Task: estimate the r2SCAN meta-GGA result for Ni3CoO6 (space group R3).
Answer: magnetic moment 0.30 μ_B/atom

Q: What does r2SCAN meta-GGA give for ZrTaC (space group F-43m)?
A: The magnetic moment is 0.00 μ_B/atom.

Q: What does DFT (PBEsol) give for HfNb4C3NH (space group Cm)?
A: The magnetic moment is 0.00 μ_B/atom.

Task: estimate the HSE06 hybrid DFT result for Ga2TiSe4 (space group P3m1).
Answer: magnetic moment 0.00 μ_B/atom

Q: What does HSE06 hybrid DFT give for Li2Ba3(O2)4 (space group C2/c)?
A: The magnetic moment is 0.00 μ_B/atom.

Task: estimate the r2SCAN meta-GGA result for Mn5Si3-type Y5Si3.
Answer: magnetic moment 0.00 μ_B/atom

Q: What does HSE06 hybrid DFT give for Al8SbP7 (space group P3m1)?
A: The magnetic moment is 0.00 μ_B/atom.

Q: What does r²SCAN+rVV10 give for Ag2NiSiSe4 (space group P1)?
A: The magnetic moment is 0.00 μ_B/atom.

Task: estimate the r²SCAN+U result for Fe8VO3(PO4)(P2O7)3 (space group P1).
Answer: magnetic moment 0.00 μ_B/atom

Q: What does r²SCANh give for Ba2Sr2GeTe2 (space group Fdd2)?
A: The magnetic moment is 0.00 μ_B/atom.

Q: What does r2SCAN meta-GGA give for La2LuZr4S10 (space group C2/m)?
A: The magnetic moment is 0.00 μ_B/atom.

Q: What does B3LYP give for Zn8Be8Ge15OsN32 (space group P-4)?
A: The magnetic moment is 0.00 μ_B/atom.

Q: What does r²SCAN+rVV10 give for LiIn2SbN4 (space group Pmn21)?
A: The magnetic moment is 0.00 μ_B/atom.

Task: estimate the r2SCAN meta-GGA result for RuIn2Sn (space group P42/mnm).
Answer: magnetic moment 0.00 μ_B/atom

Task: estimate the r²SCAN+rVV10 result for In2Si2O7 (space group C2/m).
Answer: magnetic moment 0.00 μ_B/atom

Task: estimate the r2SCAN meta-GGA result for TiTa2C3 (space group Immm).
Answer: magnetic moment 0.00 μ_B/atom

Task: estimate the r2SCAN meta-GGA result for Fe2NiAl3 (space group P2/m).
Answer: magnetic moment 0.00 μ_B/atom

Q: What does r²SCAN+rVV10 give for InGaAs2 (space group Pna2_1)?
A: The magnetic moment is 0.00 μ_B/atom.

Task: estimate the rev-vdW-DF2 result for Si15As16P2S15 (space group P1).
Answer: magnetic moment 0.00 μ_B/atom

Q: What does r2SCAN meta-GGA give for RbCa5Ta2Nb4O19 (space group Pmc2_1)?
A: The magnetic moment is 0.00 μ_B/atom.

Task: estimate the HSE06 hybrid DFT result for Mg2Cd5Be3S10 (space group I-4).
Answer: magnetic moment 0.00 μ_B/atom

Q: What does r2SCAN meta-GGA give for Be2Al6O11 (space group C2/c)?
A: The magnetic moment is 0.00 μ_B/atom.

Q: What does r2SCAN meta-GGA give for VWO5 (space group Pnma) (remark: the magnetic order is undecided)?
A: The magnetic moment is 0.14 μ_B/atom.

Task: estimate the DFT-LDA result for Hf6Pd16Al7 (space group Fm-3m).
Answer: magnetic moment 0.00 μ_B/atom